N2TiW in No. 187 | PET-OMAD-S (machine-learned potential) | heat of formation -1.01 eV per atom
TaTiW6 in No. 38 | SG4 | heat of formation -0.07 eV per atom
CdHg2ZnS3Se in Pm | GGA-PBEsol | heat of formation -0.43 eV per atom
As2Ba3H3SbZn3 in No. 146 | PBEsol+D3(BJ) | heat of formation -0.74 eV per atom
Ba3Lu2O6 in No. 139 | r²SCAN | heat of formation -3.28 eV per atom
Cd5S3SeTe in No. 160 | r²SCAN+rVV10 (remark: doubtful: it includes the strain energy of another functional's geometry) | heat of formation -0.72 eV per atom
BaMg2O3 in No. 71 | GGA-PBEsol | heat of formation -2.68 eV per atom
AlTa3 in No. 63 | SevenNet-l3i5 (machine-learned potential) | heat of formation -0.12 eV per atom; vs experiment: AlTa3 (phase not stated): formation enthalpy -37.2 kJ/mol (298 K, Knudsen effusion mass spectrometry)
Al2GaN2P in No. 119 | LDA | heat of formation -0.82 eV per atom
AuB4Ba2Co2Rh in No. 21 | r²SCAN | heat of formation -0.16 eV per atom
BaLaPd2Sb2 in P-3m1 | r²SCAN | heat of formation -1.18 eV per atom
P-AlCTi3 | LAK | heat of formation -0.65 eV per atom
Cu5In in No. 187 | PET-MAD-S 1.6 (machine-learned potential) | heat of formation 0.20 eV per atom
MoSnTi2 in No. 63 | HSE06 | heat of formation -0.40 eV per atom
Al3InTi2 in No. 65 | TPSS (remark: doubtful: it includes the strain energy of another functional's geometry) | heat of formation -0.32 eV per atom
BGa2InN4 in No. 6 | r²SCAN | heat of formation -0.31 eV per atom
BePbSSe in R3m | PET-OMAD-S (machine-learned potential) | heat of formation -0.45 eV per atom
BrI3N4Th4 in No. 107 | GGA-PBEsol | heat of formation -1.98 eV per atom
CoV5 in No. 123 | HSE06 | heat of formation 0.02 eV per atom
Al3Co in No. 194 | HSE06 | heat of formation -0.31 eV per atom; vs experiment: Al3Co (phase not stated): formation enthalpy -36.4 kcal/mol, or -0.395 eV/atom (298 K)
BaNO2Ta in No. 99 | LDA | heat of formation -2.90 eV per atom
tetragonal BCr2 | HSE06 | heat of formation 0.31 eV per atom
CGaRe2 in No. 160 | optPBE-vdW | heat of formation 0.35 eV per atom
AlGeO8Y3 in No. 8 | MACE-MPA-0+D3(BJ) (machine-learned potential) | heat of formation -3.01 eV per atom